Calculated properties

Compound	Space group	System	Functional	Remark	Result
Al₇BN₈	Cm, #8	point defect Moᵢ, an ordered alloy, in the growth that favours it most, with chemical potentials relative to the elements of 0 eV for Mo	r2SCAN with HSE06 band edges	a lower state may be missing; an unsure finite-size correction; not checked against measurements	formation energy in the +6 charge state with the Fermi level at the valence band maximum -2.64 eV; formation energy in the +5 charge state with the Fermi level at the valence band maximum -3.21 eV; formation energy in the +4 charge state with the Fermi level at the valence band maximum -2.10 eV; formation energy in the +3 charge state with the Fermi level at the valence band maximum -1.01 eV
hexagonal gallium(III) nitride	-	(P(N)–Mn(Ga)) defect complex, charge +2, spin 1, about C3v symmetry, nucleus: Mn with 3 N at 1.80 Å and 1 P at 2.16 Å, part of the defect and with the most spin	HSE06 hybrid DFT	not checked against measurements	C_Q(⁵⁵Mn) 4.62 MHz; quadrupolar asymmetry parameter η_Q 0.00
pristine monoclinic HfO₂(001)	-	N atom (in C3H10NSi; bonded to H and Si, and to 2 Hf of the surface) of reacted SiMe3(NHSiMe3) (split into C3H10NSi (on Hf) and C3H9Si (on O)), coverage 0.95 per nm²	r2SCAN ΔSCF on r2SCAN+rVV10 geometries	its lab check passed, but had no case like this; the surface is metastable, as it has a lower form; other products may be lower	N 1s BE (vs. E_vac of the adsorbate-free surface, one-point calibration to experiment) 402.73 eV
Ge(100)-(2×1) with two H atoms per dimer, one at each end	-	surface Ge atom (bonded to 3 Ge, and to Zn of the adsorbate; 0.1 Å above the adsorbate-free surface's top heavy atom) beside the adsorbed product of the step Ge-H* + ZnEt2 → Ge-ZnEt* + C2H6, coverage 0.78 per nm²	r2SCAN on r2SCAN+rVV10 geometries	the product may have lower forms	Ge Bader charge (ground state) -0.12 e; Bader charge of Ge with the core hole (hole charge included) -0.45 e
single Rh interstitial in low-density amorphous SiO₂	-	charge +2, mean over cells' lowest sites	r2SCAN meta-GGA	this method missed its lab check; the glass is a bond-switching model	d_NN of Rh 2.05 Å
pristine copper (111) substrate	-	O atom (bonded to C; O-C 1.14 Å; one of 2 alike) of intact adsorbed Co2(CO)8, coverage 1.14 per nm²	r2SCAN on r2SCAN+rVV10 geometries	at best metastable, as a reacted form is lower; a charge-transfer final state, so the main line may lie higher	Bader charge of O with the core hole (hole charge included) -0.70 e; ΔN_Bader of the adsorbate (core-hole state minus ground state, overestimates charge transfer) 0.95
decomposition of adsorbed WO₂Cl₂ to adsorbed WO₂Cl and adsorbed Cl on silicon-terminated tetragonal WSi₂(112) with 8.0 preadsorbed chlorine atoms per square nanometer	-	1.24 nm² cell	RPBE//rev-vdW-DF2	the surface itself rearranges; the layer rearranges into a higher form than its reference, and a lower one may exist; an adsorbed state may be short-lived; the layer has a lower arrangement that the search missed; the saddle has no imaginary mode on a rigid slab; may include a further rebuilding of the surface; the reactant is unbound in this method, so this means little	intrinsic activation energy of the surface step, from the adsorbed reactant 0.16 eV
MoS₂ (molybdenum(IV) sulfide)	P6₃/mmc, #194	2H polytype, in shear on (10-10) along [-12-10], other stresses relaxed	r2SCAN+rVV10	-	strain energy at 1.4% shear strain 0.9 meV/atom; strain energy at 3.5% shear strain 5.9 meV/atom; strain energy at 7% shear strain 23.1 meV/atom; strain energy at 10.5% shear strain 50.4 meV/atom; strain energy at 14% shear strain 85.8 meV/atom
InGaZnO₄ (amorphous, surface OH: 6.9 nm⁻²)	-	band of the bend of OH bonded to Ga and W (mixed with the W-F stretch of F bonded to W; the lower in wavenumber of 2 such; one mode per cell) at the reacting site after the step O-H* + WF6 → O-WF5* + HF, 1.2 nm² cell	r2SCAN+rVV10	one small patch, and a learned potential made the glass; the product may have lower forms	relative weight of the specified vibration in the band 43 %
ferroelectric SBT	-	point defect Ca(Bi)	HSE06 hybrid DFT	-	minimum Ca–O interatomic distance in charge state +1 2.26 Å; Ca off-site displacement, q = +1 0.49 Å; minimum Ca–O interatomic distance in charge state -1 2.31 Å; Ca off-site displacement, q = -1 0.02 Å
BN (boron nitride)	F4̄3m, #216	B primary knock-on atom (PKA), bonded to 4 N, 184-atom cell at 0 K, kicked along [-1 0.15 0.55], 46° from pointing at a bonded neighbour, on a line that passes 0.7 Å from the N atom 2.9 Å ahead, one trajectory after a recoil of 97.2 eV	RPBE on r2SCAN geometries	not checked against measurements	maximum potential energy along the trajectory relative to the perfect crystal 78.27 eV
amorphous In-Ga oxide (In:Ga = 1:2)	-	Ga atom (bonded to 4 O at 1.81 to 1.92 Å) (the lower in coupling of 2 such), defect-free, quenched sample 6	HSE06 on r2SCAN geometries	such values missed their lab check; a learned potential made the glass	quadrupole interaction constant C_Q of the ⁷¹Ga nucleus 20.5 MHz
SiH₂(CH₃)₂ adsorbed on the W(110) surface	-	-	detailed balance with unit sticking on RPBE//rev-vdW-DF2	the same calculation in rev-vdW-DF2 missed its lab check on binding energies	log₁₀ of the desorption rate coefficient in s⁻¹ at 200 °C 2.3; log₁₀ of the desorption rate coefficient in s⁻¹ at 300 °C 4.9; log₁₀ of the desorption rate coefficient in s⁻¹ at 400 °C 6.6
Al(111) under 3% of biaxial tension	-	-	DFT (PBEsol)	-	work function Φ 3.98 eV
c-boron phosphide	-	point defect Nᵢ, charge -1, no free-carrier scattering, 1e20 defects/cm³	r2SCAN + T-matrix and Boltzmann transport	this method missed its lab check on dopants that give free carriers; rough, as an atom is too loosely held to be harmonic	average inverse relaxation time for phonon-defect scattering at 1.5 THz 0.052 ns⁻¹; average inverse relaxation time for phonon-defect scattering at 2 THz 49 ns⁻¹; average inverse relaxation time for phonon-defect scattering at 3 THz 0.81 ns⁻¹; average inverse relaxation time for phonon-defect scattering at 4 THz 2.3 ns⁻¹; average inverse relaxation time for phonon-defect scattering at 6 THz 52 ns⁻¹; average inverse relaxation time for phonon-defect scattering at 8 THz 80 ns⁻¹
decomposition of surface-bound N₂O to surface-bound N₂ and oxygen adatom on Pt(111)	-	-	r2SCAN+rVV10//rev-vdW-DF2	the same calculation in rev-vdW-DF2 missed its lab check	intrinsic activation energy of the surface step, from the adsorbed reactant 0.40 eV; transition-state level on the energy profile, with the gas-phase reactant as zero 0.07 eV
non-crystalline In-Ga oxide of metal composition In:Ga = 3:1	-	O atom (neighbours Ga at 1.85 Å (which has 4 O), In at 2.16 Å (5 O), In at 2.24 Å (3 O); 3.08 Å from the defect) at an O vacancy (charge 0; the missing O was bonded to 3 In; nearest metals In at 1.6 Å, In at 2.2 Å, In at 2.6 Å, In at 2.8 Å and Ga at 3.0 Å)	LAK on r2SCAN geometries	such values missed their lab check; a learned potential made the glass	oxygen-17 quadrupolar coupling C_Q 3.00 MHz; η_Q 0.40
Ga substituting for one Ni atom in the outermost layer of the ferromagnetic Ni(100) surface	-	-	rev-vdW-DF2	-	vertical offset of Ga above the highest atoms of the clean substrate 0.20 Å; Ga offset from the lattice site 0.20 Å; shortest Ga–Ni distance 2.48 Å; partial charge on Ga from Bader analysis 0.30 e; change in the slab's magnetic moment -1.9 μ_B; largest shift in a host atom's position 0.01 Å
the reactant complex of the gas-phase silylation CuI + SiHCl3 → Cu(SiCl3) + HI	-	singlet	ωB97X-D3(BJ)	-	entropy with respect to the infinitely separated reactants (298 K, 1 bar) -131.6 J/(mol K); copper–chlorine interatomic distance for the additional bond joining the reactants 2.25 Å; Mayer bond order (MBO) of the additional Cu–Cl bond linking the reactants 0.46; Hirshfeld charge of the first reactant fragment -0.18 e
As substituting for Si at the coincidence interface of C54 TiSi₂(001) with N-terminated TiN(111)	-	one solute atom per 1.38 nm², matched at 7:19 surface cells, rotated by 4.2°, TiN strained by -3.1% and -3.6%, with a the shortest axis and c the longest	r2SCAN meta-GGA	not checked against measurements; an idealized interface, with no sites tried inside the TiN	segregation energy at the most stable site, relative to a substitutional site in bulk TiSi₂ (negative = favorable segregation) -0.26 eV
adsorbate-free In₂O₃(111) in the bixbyite structure	-	surface In atom (bonded to 5 O, and to Cl of the adsorbate; 0.9 Å below the adsorbate-free surface's top heavy atom) beside intact adsorbed HfCl4, coverage 0.56 per nm²	r2SCAN ΔSCF on r2SCAN+rVV10 geometries	its lab check passed, but had no case like this; partly dissociated, with a bond stretched by over 18%; its calibration, in a metal, may not carry over; at best metastable, as a reacted form is lower	In 3d5/2 BE (vs. E_vac of the adsorbate-free surface, one-point calibration to experiment) 449.58 eV
gas-phase ligand exchange Cu(dmap)2 + SiH2I2 → Cu(dmap)I + SiH2IOCH(CH2N(CH3)2)(CH3)	-	dmap: 1-dimethylamino-2-propoxide	r2SCAN-D4//ωB97X-D3(BJ)	not checked against measurements	ΔH_r(T = 298 K) -66.4 kJ/mol
wurtzite BeO with Mg on 4.17% of the cation sites	-	stress-free, one quasi-random Be46Mg2O48 cell, uniform polarization reversal through the layered hexagonal structure	DFT-LDA	the same calculation in r2SCAN+rVV10 missed its lab check; real films switch at far lower fields	intrinsic coercive field from the maximum slope of the switching path, forward 47.6 MV/cm; ideal coercive field from the steepest point of the switching energy profile, backward 47.5 MV/cm
non-crystalline In-Ga oxide of metal composition In:Ga = 1:1	-	Ga atom (neighbours O at 1.84, 1.89, 1.91 and 2.24 Å; H at 1.66 Å; nearest metal Ga at 2.98 Å; 1.66 Å from the defect) at an O vacancy holding one H (charge +1; as H on metal; the missing O was bonded to 2 In and 1 Ga; nearest metals Ga at 1.7 Å, In at 2.2 Å, In at 2.3 Å, In at 3.6 Å and In at 3.7 Å)	HSE06 ΔSCF on r2SCAN geometries	not checked against measurements; a learned potential made the glass; without the cell's charged background, about 0.2 eV higher per unit of positive charge	Ga 2p chemical shift in binding energy, referenced to the average of all Ga sites in the defect-free film 0.04 eV
hydroxylated α-cristobalite SiO₂(101) (single silanols, 4.9 OH/nm²)	-	loss peak (mostly the O-H stretch of hydrogen-bonded OH bonded to Si) in the infrared difference spectrum (after less before, reacting groups only, field normal to the surface, 20 cm-1 line width) of the step O-HfCl3* + H2Se → O-HfCl2(SeH)* + HCl (earlier: HfCl4 binds at O-H and loses Cl as HCl), 1.6 nm² cell	r2SCAN+rVV10	such values missed their lab check in r2SCAN+rVV10; the product may have lower forms	harmonic frequency ω 3634 1/cm
MoSi2	I4/mmm	P trapped at a vacancy of Mo, P next to 7 Si and 1 Mo, including the vacancy's formation, P taken from PH3 with release of H2, removed Mo referred to the pure element	PBEsol on rescaled r2SCAN geometries	not checked against measurements; vacancy energies converge slowly with the cell's size in this crystal	solution energy without ZPE correction 5.21 eV; E_sol incl. r2SCAN ZPE 5.03 eV
La-doped antipolar o-Hf₀.₅Zr₀.₅O₂ (Pbca), La on 6.25% of cation sites, 1.56% compensating and 3.12% uncompensated V_O as fractions of O sites	-	stress-free, one quasi-random Hf15Zr15La2O61 cell	r2SCAN+rVV10	not checked against measurements	shortest edge length of the pseudo-cubic unit cell 5.026 Å; median of the three pseudocubic lattice parameters 5.094 Å; longest pseudocubic lattice parameter 5.265 Å
3C-SiC (space group F-43m) doped with 3.0×10²¹ cm⁻³ Tl occupying 6.25% of the C sites	-	periodic array of neutral dopants, at the undoped r2SCAN lattice, no spin-orbit coupling	TASK on r2SCAN geometries	not checked against measurements; the valence band edge is ill-defined	calculated band-centre energy of the second-lowest minority-spin gap-state band, referenced to the VBM 1.76 eV; calculated E_bottom of the second-lowest minority-spin in-gap impurity band measured from the VBM 1.31 eV; calculated E_top of the second-lowest minority-spin gap impurity band, referenced to E_V 2.23 eV; occupancy of the second-lowest minority-spin band of impurity states in the forbidden gap 72 %; Tl character of the second-lowest minority-spin in-gap impurity band 32 %; projection of the second-lowest minority-spin in-gap impurity band onto the atoms adjacent to Tl 24 %
rutile stannic oxide	-	point defect Zn(Sn), charge -1, spin 1/2, about Cs symmetry, nucleus: Sn with 6 O at 2.06 to 2.07 Å, 3.72 Å from the atom with the most spin	DD-PBE0 on HSE06 geometries	-	spin-up minus spin-down electron count in the atom's Voronoi cell 0.000 electrons
non-crystalline Ga-Zn oxide of metal composition Ga:Zn = 1:1	-	O atom (bonded to 4 Zn; 3.73 Å from the defect) at an O vacancy holding two H (charge +2; as one H on metal and a hydroxyl; the missing O was bonded to 1 Ga and 2 Zn; nearest metals Ga at 1.7 Å, Zn at 2.1 Å, Zn at 2.1 Å, Zn at 2.9 Å and Zn at 3.8 Å)	r2SCAN meta-GGA	not checked against measurements; a learned potential made the glass; without the cell's charged background, about 0.2 eV higher per unit of positive charge; with the core hole its sign may differ	ΔE_B(O 1s, initial state) with respect to the pristine-film O average -0.03 eV; ΔE_B(O 1s, initial state) with respect to the same site in the defect-free cell 0.29 eV
coherent epitaxial film of Al₀.₂₅Ga₀.₇₅N on the (0001) surface of GaN	-	added F atom (bonded to 3 Ga at 2.19 Å; 1.6 Å into the GaN from the interface at the Ga face (0001) of GaN) at an N vacancy with added F (charge +2; 1.6 Å into the GaN from the interface at the Ga face (0001) of GaN) in a stack	HSE06 ΔSCF	atoms' shifts narrowly missed their lab check; one small model of the interface; the alloy is an ordered stand-in	fluorine 1s core-electron binding energy (ref. GaN VBM, single-line experimental calibration) 685.15 eV
substrate-free Hf₀.₅Zr₀.₅O₂ film with a thickness of 8 cation layers, cut parallel to the (011) plane of the polar Pca21 crystal	-	polar axis c, Hf and Zr in alternate planes, with 1 × (O replaced by NH) on each face per 37 Å² cell	r2SCAN+rVV10	not checked against measurements; it may have no barrier to the lower form; only metastable	cation layer 7–8 spacing change vs. bulk (layer 1 at the positive polar face) -13.3 %